Sc3MgO (space group Pm-3m) / SevenNet-l3i5 (machine-learned potential) / longitudinal speed of sound in a polycrystal: 6.836 km/s / transverse speed of sound in a polycrystal: 3.400 km/s / elastic Debye temperature: 433.1 K
intermetallic PdNi₂Al (space group P4/mmm), under 5 GPa / r²SCAN / lowest optical phonon at the zone centre (negative if imaginary): 164.8 cm⁻¹
Cd2Zn3S2Te3 (space group R3m), +2.4% biaxial strain in the (0001) plane / r²SCAN (remark: without LO-TO splitting) / highest zone-center phonon frequency: 308 cm-1
ordered In₀.₆Al₀.₄P₀.₆Sb₀.₄ (space group R3m), under +1.5% shear between [112̄0] and [0001] / SevenNet-0 (machine-learned potential) / lowest optical phonon at the zone centre (negative if imaginary): 25.44 cm⁻¹
ordered TiS₀.₅SeTe₀.₅ (space group P3m1) / LDA / density of states within about 0.2 eV of the Fermi level: 0.362 states/eV per atom
CdHg₅Te₆ (cadmium mercury telluride) (space group P3m1), -1.6% uniaxial deformation along [0001] / Stillinger-Weber (force field) / lowest optical phonon at the zone centre (negative if imaginary): 19.02 cm⁻¹
Ni₃PdZn₄As₄ (nickel palladium zinc arsenide) (space group P4̄3m) / MACE-MPA-0 (machine-learned potential) / formation energy: -0.25 eV/atom
PbSbO₂I (space group P2₁/m) / r²SCAN / mean electron effective mass: 0.72 m_e
Ru₂Si (ruthenium silicide) (space group P6̄2m), lattice fixed to that of Co₂Si / r²SCAN / density of states within about 0.2 eV of the Fermi level: 0.502 states/eV per atom
ordered W₀.₅Mo₀.₅GeSi (space group Amm2) / LDA / formation energy: -0.30 eV/atom
ordered Mg₀.₁₂₅Cd₀.₅Hg₀.₃₇₅Se (space group P3m1) / r²SCAN / calculated smallest direct gap: 0.316 eV
CaRuN (calcium ruthenium nitride) (space group P4₂/mmc) / PBEsol+DMFT / largest lasting moment of a d shell in the paramagnet: 0.206 μB / largest instantaneous moment of a d shell: 1.534 μB / mass enhancement of the quasiparticles: 1.255